Simulation summary

scandium-doped HfO2 in the polar Pca2_1 phase, Sc on 6.25% of cation sites with compensating V_O on 1.56% of O sites, (001) layer strained biaxially by 0%, random alloy modelled by a single Hf30Sc2O63 SQS, no domain walls, long axis as 1 and polarization direction as 3, fluorite taken as the nonpolar reference by DFT (PBEsol) (remark: not checked against measurements) => piezoelectric stress constant e33 -1.20 C/m2, piezoelectric stress constant e31 -1.35 C/m2, piezoelectric stress constant e32 -1.30 C/m2, piezoelectric stress constant e15 -0.20 C/m2, piezoelectric stress constant e24 0.65 C/m2
Gd,Sc-codoped polar orthorhombic (Pca2_1) Hf0.5Zr0.5O2 with Gd on 3.12% and Sc on 3.12% of the cation sites and compensating vacancies on 1.56% of the O sites, zero stress, single Hf15Zr15GdScO63 SQS, single domain, axis 1 ∥ long axis, axis 3 ∥ P (fluorite reference) by r2SCAN meta-GGA (remark: not checked against measurements) => piezoelectric stress constant e33 -1.29 C/m2, piezoelectric stress constant e31 -1.52 C/m2, piezoelectric stress constant e32 -1.64 C/m2, piezoelectric stress constant e15 -0.21 C/m2, piezoelectric stress constant e24 0.64 C/m2